Calculations on VLiRb2F6 (space group Fm-3m, cubic) with DFT (LDA) (remark: doubtful: the average over energy may be far from the value at the Fermi level itself, and can even change the other way) yield a N(E) within ~0.4 eV of EF of 0.417 states/eV per atom.
Calculations on a neutral yttrium vacancy defect in Al3GaZn4Y2 (space group P-4m2, tetragonal) (30-atom cell) with MVS yield a N(E) within ~0.4 eV of EF of 0.290 states/eV per atom.
Calculations on P substituting for S (site 4 of 6) in ZrSn3S6Se2 (space group P3m1) (1 in 18) with rVV10 yield a ΔE_sub of 1.99 eV.
With DFT-HSE06, we obtain for the ordered Sn0.5Ge0.5O2 (110) surface (space group I4_1md, tetragonal) (9.2 Å film) an average nearest-neighbor distance of 1.877 Å, an extent of the slab's atomic coordinates along the surface normal of 8.930 Å and a shortest interatomic distance of 1.787 Å.
Calculations on a neutral oxygen vacancy defect (site 2 of 3) in Zn6MgO7 (space group R3, rhombohedral) (28-atom cell, from the pure elements) with MACE-MPA-0+D3(BJ) (machine-learned potential) yield a formation enthalpy of 4.79 eV.
With DFT-r2SCAN, we obtain for the ZnPt2Fe (110) surface (space group P4/mmm, tetragonal) (7.8 Å film) a surface energy γ of 2.04 J/m².
Calculations on cadmium on the aluminum site (site 4 of 7) in Al11ZnTi4 (space group P4mm, tetragonal) (4.55% Cd) with DFT-HSE06 yield a N(E) within ~0.4 eV of EF of 0.302 states/eV per atom.
Calculations on Al3Cu2Ni3 (space group P-1, triclinic) with PET-OMat-S (machine-learned potential) yield a lowest optical-branch frequency at the BZ center (negative for an imaginary mode) of 92.75 1/cm.
With DFT-HSE06, we obtain for the GaInAuCa (100) surface (space group C2/m, monoclinic) (15.6 Å film) (remark: doubtful: it includes the strain energy of another functional's geometry) a surface energy γ of 0.75 J/m².
With DFT-PBEsol, we obtain for HgZn2MgSTe3 (space group Pm, monoclinic) (remark: doubtful: the gap is so narrow that the bands may be inverted) a harmonic average of the effective mass of holes over crystal directions of 0.152 m₀.
With DFT-PBEsol, we obtain for a neutral lanthanum antisite on the zinc site (site 3 of 3) in Al3Zn4CuLa2 (space group P-4m2, tetragonal) (30-atom cell) a N(E) within ~0.4 eV of EF of 0.458 states/eV per atom.
Calculations on CdAuKS2 (space group P2/c, monoclinic) with DFT-PBEsol yield a lowest optical-branch frequency at the BZ center (negative for an imaginary mode) of 35.73 1/cm.
Calculations on zirconium on the titanium site in PdPtTi (space group Pnma, orthorhombic) (1 in 8) with DFT-r2SCAN yield a N(E) within ~0.4 eV of EF of 0.586 states/eV per atom.
With DFT-r2SCAN, we obtain for CuPbF6 (space group P-1) a highest spin moment of any atom of 0.808 μB.
With DFT-HSE06, we obtain for the NiPd2RuGe2 (100) surface (space group P4_2/nmc, tetragonal) (7.3 Å film) a workfunction of 4.58 eV.
With r2SCAN+D3(BJ), we obtain for the CuMoTi (100) surface (space group P4/nmm, tetragonal) (4.7 Å film) a workfunction of 3.78 eV.
Calculations on sulfur on the antimony site in Zn2BaSb2 (space group I4/mmm, tetragonal) (1 in 10) with WC yield a N(E) within ~0.4 eV of EF of 0.151 states/eV per atom.
Calculations on Ni3PtLa4 (space group Pmm2, orthorhombic) with HISS (remark: doubtful: it relaxed to a cell whose proportions differ from the given one's by over 8%) yield a volume per atom of 23.7 Å^3/atom.
With DFT-PBEsol, we obtain for Ga7Al7O12F2 (space group P-1) (close pair) a N(E) within ~0.4 eV of EF of 0.097 states/eV per atom.
Calculations on gallium on the indium site (next to 2 Ir) in In4IrBa (space group Pmma, orthorhombic) (1 in 16) with DFT-r2SCAN yield a N(E) within ~0.4 eV of EF of 0.341 states/eV per atom.
Calculations on manganese on the niobium site in NbLaBa2O6 (space group C2/m, monoclinic) (1 in 4) with r2SCAN+rVV10 yield a computed widest DOS gap near the Fermi level EF of 2.086 eV and a computed highest occupied to lowest unoccupied eigenvalue gap of 0.169 eV.
With r2SCAN+D3(BJ)-ATM, we obtain for the WV (100) surface (space group Cmmm, orthorhombic) (13.8 Å film) a workfunction of 3.66 eV.
With DFT-PBEsol, we obtain for a neutral In vacancy in a sheet of InTe (36-atom cell) a total magnetic moment per cell of 0.999 μB and a highest spin moment of any atom of 0.033 μB.
Calculations on the (11-20) surface of HfTaGaC (space group P-3m1) (7.9 Å film) with DFT-r2SCAN yield an average nearest-neighbor distance of 2.281 Å, an extent of the slab's atomic coordinates along the surface normal of 6.546 Å and a shortest interatomic distance of 2.082 Å.